[HSE06 on r2SCAN geometries] InGaZnO4 (amorphous), O atom (bonded to 1 Ga and 2 Zn; 2.93 Å from the defect) at interstitial H (charge -1; as H on metal; nearest metals Zn at 1.7 Å, Zn at 1.7 Å, In at 2.6 Å, Ga at 3.3 Å and Zn at 3.3 Å) (remark: such values missed their lab check; a learned potential made the glass; usually not the lowest form at this charge): nuclear quadrupole coupling constant C_Q of ¹⁷O = 4.99 MHz